DFT results

Formula & Symmetry & Functional & Mean distance from the Na site to its 3 nearest neighbours [Å] \\
\hline
AsInNa & C2/m, monoclinic & PBEsol & 3.044 \\